Simulation summary

According to DFT-PBEsol, LaPtGa3 (space group I4mm) has a formation energy per atom of -0.85 eV/atom. According to rVV10, ordered Hf0.25Zr0.75S2 (space group Pm) has a formation energy per atom of -1.70 eV/atom. At the MACE-MPA-0 (machine-learned potential) level, MgTi2C (space group P63/mmc) shows a formation energy per atom of -0.50 eV/atom. According to PET-MAD-S 1.6+D3(BJ) (machine-learned potential), In3GaSb4 (space group Pm) has a formation energy per atom of -0.18 eV/atom.